crystal, space group, system, observed, functional, remark, result
Ta3SnS8, Imm2, -, -, r2SCAN+rVV10, -, density of states within about 0.4 eV of the Fermi level 0.465 states/eV per atom
Ti4Co7Ge6, Im-3m, "uniaxial strain ∥ [111]: +2%, transverse dimensions constant", -, GGA-PBEsol, doubtful, density of states within about 0.4 eV of the Fermi level 0.639 states/eV per atom
antiperovskite Mn3GaC, -, spin-restricted, -, r²SCAN, -, density of states within about 0.4 eV of the Fermi level 1.404 states/eV per atom
BaSr2Ru3O9, P4/mmm, "(100) in-plane biaxial strain of +1.6%, no out-of-plane cell relaxation", -, GGA-PBEsol, -, "density of states within about 0.4 eV of the Fermi level 0.584 states/eV per atom; spin polarisation near the Fermi level -0.23 %; largest spin moment on one atom 1.395 μB; energy relative to the unstrained cell 6.715 meV/atom; mean in-plane stress, positive in tension 5.569 GPa"
Co2Ni2SiGe, Pm, +1.5% uniaxial strain along [001], -, SCAN, -, density of states within about 0.4 eV of the Fermi level 0.703 states/eV per atom
ZrMo2N3, P6322, -, -, LDA, -, density of states within about 0.4 eV of the Fermi level 0.402 states/eV per atom; shear modulus (Hill average) 173.2 GPa; Young's modulus (Hill average) 444.9 GPa; elastic constant C11 488.3 GPa; elastic constant C12 275.3 GPa; elastic constant C13 202.1 GPa
SnVS4, P-3m1, -, -, PBE+D3(BJ), -, density of states within about 0.4 eV of the Fermi level 0.399 states/eV per atom; spin polarisation near the Fermi level -22.67 %; largest spin moment on one atom 0.636 μB
MnS2, Fd-3m, -0.75% uniaxial strain along [111], "unstrained MnS2 (pyrite, Pa-3): ordered moment = 5 μB (for Mn)", GGA-PBE, -, density of states within about 0.4 eV of the Fermi level 0.356 states/eV per atom; spin polarisation near the Fermi level -12.25 %; largest spin moment on one atom 2.752 μB
Cd4CuGaO6, P2/m, -, -, GGA-PBEsol, -, density of states within about 0.4 eV of the Fermi level 0.140 states/eV per atom
Ru5Co3Al8, Pmmm, shear strain of +1.12% between the [010] and [001] directions, -, GGA-PBEsol, -, density of states within about 0.4 eV of the Fermi level 0.613 states/eV per atom; energy relative to the unstrained cell 0.648 meV/atom; shear stress 1.495 GPa
YFe2, P63/mmc, +1.5% equibiaxial strain in (0001), "unstrained YFe2 (MgCu2 type, Fd-3m): ordered moment = 1.77 μB (for Fe)", GGA-PBE, -, density of states within about 0.4 eV of the Fermi level 1.033 states/eV per atom; spin polarisation near the Fermi level -18.81 %; largest spin moment on one atom 1.875 μB
Pb11Bi, Pmm2, +1.6% [001] uniaxial strain, -, SCAN, doubtful, density of states within about 0.4 eV of the Fermi level 0.455 states/eV per atom
Zr2Ni8AgGa, R3m, "(0001) in-plane biaxial strain of -3%, no out-of-plane cell relaxation", -, GGA-PBEsol, -, density of states within about 0.4 eV of the Fermi level 0.726 states/eV per atom
Ru2RhCo, Pmm2, +2% biaxial strain in the (001) plane, -, r²SCAN, -, density of states within about 0.4 eV of the Fermi level 1.065 states/eV per atom; largest spin moment on one atom 1.882 μB
Mo3ReS5Se3, Pm, +2% [010] uniaxial strain, -, PBE+D3(BJ), doubtful, density of states within about 0.4 eV of the Fermi level 0.282 states/eV per atom
AlB2P3, P-6m2, -, -, r2SCAN+D4, -, density of states within about 0.4 eV of the Fermi level 0.236 states/eV per atom